Calculated properties

Crystal	Case	Method	Remark	Result
InGaZnO4 in the amorphous state	In atom (neighbours O at 2.05, 2.09, 2.12, 2.12 and 2.23 Å; nearest metal Zn at 2.97 Å), non-defective cell, melt-quench realization 3	HSE06 ΔSCF on r²SCAN geometries	not checked against measurements; a learned potential made the glass	core-level In 3d binding-energy shift (relative to its element's mean in the defect-free film) -0.05 eV
amorphous oxide with a metal composition of In:Ga:Zn = 10:1:1	In atom (neighbours O at 2.13, 2.16, 2.19, 2.22 and 2.24 Å; H at 1.94 Å; nearest metal In at 3.18 Å; 1.94 Å from the defect) at an O vacancy holding two H (charge 0; as two H on metals; the missing O was bonded to 3 In and 1 Zn; nearest metals In at 2.1 Å, In at 2.2 Å, Zn at 2.3 Å, In at 3.1 Å and In at 3.2 Å)	LAK ΔSCF on r²SCAN geometries	not checked against measurements; a learned potential made the glass	core-level In 3d binding-energy shift (relative to its element's mean in the defect-free film) -0.25 eV
amorphous oxide with a metal composition of In:Ga:Zn = 2:1:1	random atom, pristine structure	HSE06 ΔSCF on r²SCAN geometries	not checked against measurements; a learned potential made the glass	core-level In 3d binding-energy shift (relative to its element's mean in the defect-free film, mean over 14 sites) 0.01 eV; core-level In 3d binding-energy shift (relative to its element's mean in the defect-free film, lowest of 14 sites) -0.38 eV; core-level In 3d binding-energy shift (relative to its element's mean in the defect-free film, highest of 14 sites) 0.75 eV; scatter (1σ) of the core-level In 3d binding-energy shift (over 14 sites) 0.29 eV; core-level In 3d binding-energy shift (relative to its element's mean in the defect-free film, mean over the 6 sites where it's bonded to 5 O) 0.12 eV; core-level In 3d binding-energy shift (relative to its element's mean in the defect-free film, mean over the 8 sites where it's bonded to 6 O) -0.08 eV
amorphous oxide with a metal composition of In:Ga:Zn = 3:1:2	In atom (neighbours O at 2.05, 2.15, 2.21 and 2.50 Å; H at 1.78 Å; nearest metal Zn at 3.31 Å; 1.78 Å from the defect) at an O vacancy holding one H (charge +1; as H on metal; the missing O was bonded to 2 In and 1 Ga; nearest metals In at 2.0 Å, In at 2.4 Å, Ga at 2.4 Å, Ga at 3.2 Å and Zn at 3.5 Å)	HSE06 ΔSCF on r²SCAN geometries	not checked against measurements; a learned potential made the glass; without the cell's charged background, about 0.2 eV higher per unit of positive charge	core-level In 3d binding-energy shift (relative to its element's mean in the defect-free film) 0.16 eV
amorphous oxide with a metal composition of In:Ga:Zn = 5:1:3	In atom (neighbours O at 2.11, 2.20, 2.22, 2.25 and 2.32 Å; H at 1.89 Å; nearest metal In at 3.12 Å; 1.89 Å from the defect) at an O vacancy holding two H (charge +2; as one H on metal and a hydroxyl; the missing O was bonded to 3 In and 1 Zn; nearest metals In at 2.0 Å, In at 2.5 Å, In at 2.6 Å, Zn at 2.6 Å and In at 3.6 Å)	LAK ΔSCF on r²SCAN geometries	not checked against measurements; a learned potential made the glass; without the cell's charged background, about 0.2 eV higher per unit of positive charge	core-level In 3d binding-energy shift (relative to its element's mean in the defect-free film) 0.02 eV
In2O3 in the amorphous state	In atom (with a share of the trapped electrons; neighbours O at 2.09, 2.14, 2.14 and 2.47 Å; nearest metal In at 3.04 Å; 4.18 Å from the defect) at interstitial H (charge -1; as a hydroxyl; nearest metals In at 2.3 Å, In at 2.6 Å, In at 2.7 Å, In at 2.8 Å and In at 3.0 Å)	r²SCAN ΔSCF	not checked against measurements; a learned potential made the glass; it may ionize in a larger cell; metals trap two of the electrons, and in HSE06 such forms are almost never as stable as charge +1; includes a lasting rearrangement of the glass; without the cell's charged background, about 0.2 eV higher per unit of positive charge	core-level In 3d binding-energy shift (relative to its element's mean in the defect-free film) -0.41 eV
amorphous oxide with a metal composition of In:Ga:Zn = 2:1:3	In atom (with a share of the trapped electrons; neighbours O at 2.12, 2.12, 2.17 and 2.21 Å; nearest metal Ga at 2.83 Å; 1.94 Å from the defect) at an O vacancy (charge 0; the missing O was bonded to 1 In, 2 Ga and 1 Zn; nearest metals Ga at 1.5 Å, In at 1.9 Å, Zn at 2.0 Å, Ga at 2.4 Å and In at 3.2 Å)	LAK ΔSCF on r²SCAN geometries	not checked against measurements; a learned potential made the glass	core-level In 3d binding-energy shift (relative to its element's mean in the defect-free film) -0.39 eV